Computed values

Calculations on the Sc-Pt-Pd-Zn compound ScPtPdZn in I-4m2 with PET-OMat-S (machine-learned potential) yield an average volume per atom of 16 Å3/atom.

Calculations on RhCu5 in P2/m with hybrid DFT (HSE06) yield a calculated band gap Eg of 0.0 eV.

Calculations on wurtzite ZnTe in P63mc (+1.5% biaxial strain in the (10-10) plane) with DFT (r2SCAN) yield a c of 7.207 Å, a mass per unit volume of 5.498 g/cm³, a mean NN distance of 2.652 Å, a d_min(Te–first shell) of 2.652 Å, a d_max from Te to its first coordination shell of 2.680 Å and an ε⊥ (normal to the (10-10) plane) of -1.044 %. Experimentally, unstrained ZnTe (F-43m) has a density of 5.51 g/cm³ (300 K). Experimentally, unstrained ZnTe (wurtzite, P63mc) has a = 4.31, c = 7.09 Å (298 K).

Calculations on Pb3CdS2Se2 in R3m (uniaxial [11-20] strain of -4.5%, laterally clamped) with r²SCANh+SOC yield a calculated lowest direct bandgap of 0.798 eV, a strain energy per atom of 14.48 meV atom⁻¹ and a σ (uniaxial, tension positive) of -4.230 GPa.

Calculations on Fr2AsOCl4F in I4mm (uniaxial [001] strain of -2.4%, laterally clamped) with hybrid DFT (HSE06) yield a mean NN distance of 2.414 Å, a d_min(O–first shell) of 1.649 Å and a d_max from O to its first coordination shell of 1.649 Å.

With HISS, we obtain for the Pd-Rh-Al compound Pd2RhAl in P4/mmm a lowest Γ-point phonon frequency excluding acoustic modes (imaginary reported as negative) of 130.9 cm-1.

With DFT-PBEsol, we obtain for Mo2RhPt in Pmmm a bulk modulus B of 301 GPa.

With GW (G₀W₀@HSE06), we obtain for GaAlS2Se in Cm (-2.4% strain applied along the [010] axis) a calculated band gap Eg of 3.5 eV.

With r²SCAN+D3(BJ)-ATM, we obtain for Hg3ZnTe4 (mercury zinc telluride) in Pm an average volume per atom of 33 Å3/atom.

Calculations on HfNiP in P-6m2 (-1.2% biaxial strain in the (0001) plane) with r²SCAN+SOC yield an average volume per atom of 14 Å3/atom.

With HSE12s+SOC, we obtain for Ca3Hg2P4 (calcium mercury phosphide) in C2/m an average volume per atom of 22 Å3/atom.

With LAK, we obtain for Cu2MnGeSe3Te in Cm a magnetization M of 0.6 μB/atom.

With hybrid DFT (HSE06), we obtain for the Hf-Zr-Rh compound HfZrRh4 in F-43m a calculated band gap Eg of 0.0 eV.

Calculations on chalcopyrite zinc silicon nitride (biaxially strained by -1% in the (110) plane) with DFT (r2SCAN) yield an ε⊥ (normal to the (110) plane) of 0.635 %.

With M06-SX, we obtain for LaYV2O8 (lanthanum yttrium vanadium oxide) in I-4m2 a calculated band gap Eg of 5.2 eV.

Calculations on the Pt-Cu-Au compound Pt2CuAu in I4/mmm (same cell size and shape as Pt2CuZn) with DFT-PBEsol yield a bulk resistivity × MFP, basal plane of 7.238 10⁻¹⁶ Ω m² and a ρ0 × λ (∥ c) of 7.013 10⁻¹⁶ Ω m².

Calculations on MgCu2ZrTe4 (magnesium copper zirconium telluride) in I-42m with r²SCAN+rVV10 yield an average electron effective mass of 0.47 m0.

Calculations on Ag3InGa2Te6 in C2 with DFT-PBEsol yield a formation energy of -0.2 eV atom⁻¹.

With HSEsol+SOC, we obtain for Zn2SiO4 in Fd-3m a calculated band gap Eg of 4.7 eV. In experiments on Zn2SiO4 (willemite, R-3), the band gap is 5.4 eV.

With PBEsol+DMFT, we obtain for delafossite PdCoO2 (uniaxial [0001] strain of +1.5%, laterally clamped) a largest long-lived d-shell local moment in the paramagnetic state of 0.065 Bohr magnetons, a largest instantaneous d-shell magnetic moment of 1.040 Bohr magnetons and a quasiparticle mass enhancement of 1.250.

With DFT (r2SCAN), we obtain for Hf2RhNiCu2Al2 in P-4m2 a N(E) within ~0.2 eV of EF of 0.533 states/eV per atom.

Calculations on Zn2SSe in P-4m2 (+1.6% biaxial strain in the (001) plane) with DFT (r2SCAN) yield a lowest Γ-point phonon frequency excluding acoustic modes (imaginary reported as negative) of 65.72 cm-1, a mean clamped-ion dielectric constant of 5.932, a direction-averaged n(0) of 2.436 and a ne − no of -0.032.

With PBEsol+DMFT, we obtain for Ta2ZrMoP4 (tantalum zirconium molybdenum phosphide) in P3m1 a largest long-lived d-shell local moment in the paramagnetic state of 0.051 Bohr magnetons, a largest instantaneous d-shell magnetic moment of 1.740 Bohr magnetons and a quasiparticle mass enhancement of 1.024.

Calculations on the V-Pt-Zn compound V2Pt3Zn in P4/mmm with hybrid DFT (HSE06) yield a formation energy of -0.7 eV atom⁻¹.